Co3Ni [Pm-3n] | r2SCAN | crystallographic density Dx 9.02 g/cm^3 | signed distance to the hull of all other phases (positive above) 108 meV per atom | energy of cohesion 4.62 eV per atom | N(EF) 1.02 per eV per atom
HgCdO2 [P21/c] | r2SCAN+rVV10 | crystallographic density Dx 9.97 g/cm^3 | signed distance to the hull of all other phases (positive above) 67 meV per atom | energy of cohesion 2.77 eV per atom
YCo3Si [R-3m] | r2SCAN | crystallographic density Dx 6.98 g/cm^3 | signed distance to the hull of all other phases (positive above) 90 meV per atom | energy of cohesion 4.94 eV per atom | N(EF) 0.56 per eV per atom
SnMoN2 [P2/m] | r2SCAN+rVV10 | crystallographic density Dx 7.34 g/cm^3 | signed distance to the hull of all other phases (positive above) 49 meV per atom | energy of cohesion 5.09 eV per atom | N(EF) 0.13 per eV per atom